Computed values

- Ti4W5 in P-3m1: EAM (force field) Hill-averaged shear modulus GH 100.8 GPa, VRH-averaged elastic modulus E 262.6 GPa, C11 373.9 GPa, C12 156.1 GPa, C13 137.3 GPa, C33 388.5 GPa
- Sc3Te2Se2 in C2/m: PET-OMat-S (machine-learned potential) Hill-averaged shear modulus GH 32.64 GPa, VRH-averaged elastic modulus E 80.24 GPa, Poisson's ratio (Voigt–Reuss–Hill average) 0.229, polycrystalline P-wave velocity 4.271 km s⁻¹, transverse wave speed cT in a polycrystalline solid 2.532 km s⁻¹, Debye temperature derived from elastic moduli 283.5 K
- YPd2Sn2 in I4/mmm: PET-MAD-S 1.6 (machine-learned potential) Hill-averaged shear modulus GH 15.78 GPa, VRH-averaged elastic modulus E 44.85 GPa, C11 104.6 GPa, C12 80.95 GPa, C13 91.38 GPa, C33 142.0 GPa
- Cd2HgS2Te in Cm: GGA-PBEsol Hill-averaged shear modulus GH 15.59 GPa, VRH-averaged elastic modulus E 42.60 GPa, Poisson's ratio (Voigt–Reuss–Hill average) 0.366, polycrystalline P-wave velocity 3.471 km s⁻¹, transverse wave speed cT in a polycrystalline solid 1.594 km s⁻¹, Debye temperature derived from elastic moduli 176.5 K
- Y4GaInN6 in C2/m: PET-OMat-S (machine-learned potential) Hill-averaged shear modulus GH 76.50 GPa, VRH-averaged elastic modulus E 196.8 GPa, Poisson's ratio (Voigt–Reuss–Hill average) 0.286, polycrystalline P-wave velocity 6.380 km s⁻¹, transverse wave speed cT in a polycrystalline solid 3.492 km s⁻¹, Debye temperature derived from elastic moduli 483.7 K
- UWN4 in P4/mmm: SevenNet-l3i5 (machine-learned potential) (remark: doubtful: the cell is unstable against strain in DFT) Hill-averaged shear modulus GH 47.78 GPa, VRH-averaged elastic modulus E 135.9 GPa, C11 422.5 GPa, C12 283.8 GPa, C13 203.6 GPa, C33 400.4 GPa
- Li2LaSbTe3S in Pm: PET-OMat-S+D3(BJ) (machine-learned potential) Hill-averaged shear modulus GH 16.23 GPa, VRH-averaged elastic modulus E 42.12 GPa, Poisson's ratio (Voigt–Reuss–Hill average) 0.297, polycrystalline P-wave velocity 3.241 km s⁻¹, transverse wave speed cT in a polycrystalline solid 1.741 km s⁻¹, Debye temperature derived from elastic moduli 193.6 K
- CaSnTe2 in P4/mmm: GGA-PBEsol Hill-averaged shear modulus GH 24.44 GPa, VRH-averaged elastic modulus E 61.79 GPa, C11 79.58 GPa, C12 44.73 GPa, C13 9.75 GPa, C33 105.6 GPa
- Pt3In in I4/mmm: PET-OMat-S (machine-learned potential) Hill-averaged shear modulus GH 45.05 GPa, VRH-averaged elastic modulus E 125.0 GPa, C11 236.5 GPa, C12 150.7 GPa, C13 167.1 GPa, C33 230.6 GPa
- Cd2Hg3Te5 in I-4m2: GGA-PBEsol Hill-averaged shear modulus GH 13.86 GPa, VRH-averaged elastic modulus E 37.44 GPa, C11 64.98 GPa, C12 24.70 GPa, C13 36.03 GPa, C33 51.18 GPa
- Co5Pd2Ni in R3m: PET-OMat-S (machine-learned potential) Hill-averaged shear modulus GH 87.60 GPa, VRH-averaged elastic modulus E 227.0 GPa, C11 332.7 GPa, C12 133.0 GPa, C13 98.68 GPa, C33 342.7 GPa
- TaNi7 in P-6m2: r2SCAN meta-GGA Hill-averaged shear modulus GH 85.22 GPa, VRH-averaged elastic modulus E 227.8 GPa, C11 358.0 GPa, C12 186.7 GPa, C13 149.0 GPa, C33 408.5 GPa
- Co4RuNiAl2 in Cmmm: MACE-MPA-0 (machine-learned potential) Hill-averaged shear modulus GH 62.55 GPa, VRH-averaged elastic modulus E 166.8 GPa, Poisson's ratio (Voigt–Reuss–Hill average) 0.333, polycrystalline P-wave velocity 5.649 km s⁻¹, transverse wave speed cT in a polycrystalline solid 2.825 km s⁻¹, Debye temperature derived from elastic moduli 413.2 K
- BaZnBiH in P3m1: PET-OMat-S (machine-learned potential) Hill-averaged shear modulus GH 23.29 GPa, VRH-averaged elastic modulus E 57.22 GPa, C11 80.48 GPa, C12 22.69 GPa, C13 18.51 GPa, C33 47.12 GPa
- Zn2Pb2AsP2Sb in P1: PET-MAD-S 1.6 (machine-learned potential) Hill-averaged shear modulus GH 26.71 GPa, VRH-averaged elastic modulus E 68.97 GPa, Poisson's ratio (Voigt–Reuss–Hill average) 0.291, polycrystalline P-wave velocity 3.798 km s⁻¹, transverse wave speed cT in a polycrystalline solid 2.062 km s⁻¹, Debye temperature derived from elastic moduli 229.6 K
- hexagonal dilithium peroxide, started as P63/mmc: GGA-PBEsol Hill-averaged shear modulus GH 53.78 GPa, VRH-averaged elastic modulus E 131.4 GPa, C11 174.1 GPa, C12 59.96 GPa, C13 15.30 GPa